r2SCAN gives RuScB4 (space group Cmmm, No. 65) a volume per atom of 9.4 Å3/atom. r2SCAN predicts that AlCu5Pt4 (space group P-1, No. 2) has a stiffness coefficient c44 of 84.8 GPa, a stiffness coefficient c55 of 69.1 GPa, a stiffness coefficient c66 of 56.0 GPa, a stiffness coefficient c14 of 17.3 GPa, a stiffness coefficient c15 of 21.2 GPa and a stiffness coefficient c16 of -26.8 GPa. r2SCAN gives PtRhRuTi (space group Pmmm, No. 47) a density of states at the Fermi level with spin-orbit coupling of 0.83 per eV per atom and an atomization energy per atom with SOC of 5.95 eV per atom. r2SCAN predicts that Pt15Mg4Sc (space group P4/mmm, No. 123) has a mean atoms-in-molecules (AIM) charge on Sc of 1.71 e, a mean atoms-in-molecules (AIM) charge on Mg of 1.66 e and a mean atoms-in-molecules (AIM) charge on Pt of -0.56 e. r2SCAN gives Ti2VNi9 (space group P4/mmm) a real relative permittivity (n² − k²) at 633 nm of 2.4 and an imaginary part of the relative permittivity at 633 nm of 52. r²SCAN+rVV10 predicts that Bi4NiLa2 (space group P-4m2, No. 115) has a bandgap calculated with spin–orbit coupling (SOC) of 0.00 eV. r2SCAN gives Sn2RuZr6 (space group P-62m, No. 189) an elastic shear modulus of 49.9 GPa, a modulus of elasticity in tension of 131 GPa, a Poisson's ratio of 0.31, a crystal density of 7.47 g/cm3, a modulus of hydrostatic compression of 115 GPa and an elastic anisotropy (universal index) of 0.66. r²SCAN+U predicts that WLaBa2O6 (space group P21/c, No. 14) has a first-neighbor distance r(W–O) of 1.93 Å, a first-neighbor distance r(La–O) of 2.35 Å and a first-neighbor distance r(Ba–O) of 2.73 Å.